Formula & Case & Functional & Remark & Result \\
\hline
OH-terminated α-cristobalite SiO$_{2}$(101) with 4.9 OH nm⁻² as single silanols & reaction O-H* + Ti(OtBu)4 → O-Ti(OtBu)3* + tBuOH (first ligand exchange), 1.63 nm² cell & HSE06-D3(BJ)//r2SCAN+rVV10 & not checked against measurements & energy change on reactant adsorption (adsorbed minus separated) -1.34 eV; final-state energy with the by-product desorbed, referenced to the isolated reactants -1.21 eV; energy of reaction ΔE$_{r}$ at the most favourable site studied (reactants and products both separated) -1.29 eV; pre-desorption reaction energy E$_{rxn}$ (vs. separated reactants) -0.97 eV; energy of desorption of the volatile reaction product -0.24 eV \\
Cl-terminated Ge(100)-(2×1), one Cl per dimer atom & etch step (*Ge)GeCl3 + Br(g) → *Ge• + GeBrCl3(g) (Br• breaking the last Ge-Ge back bond; once the site has reacted with 2 Cl2), 1.28 nm² cell & HSE06-D3(BJ)//r2SCAN+rVV10 with a ωB97M-V cluster correction & not checked against measurements; includes the strain of a crowded layer; without the halogen atom's spin-orbit coupling & energy of adsorption before the reaction step (negative if bound) -0.19 eV \\
β-Si$_{3}$N$_{4}$(0001) with respective NH$_{2}$ and NH surface densities of 6.0 and 6.0 nm⁻² & reaction N-H* + SiMe2Cl2 → N-SiMe2Cl* + HCl (first ligand exchange), 1.50 nm² cell & HSE06-D3(BJ)//r2SCAN+rVV10 & not checked against measurements & energy change on reactant adsorption (adsorbed minus separated) -0.53 eV \\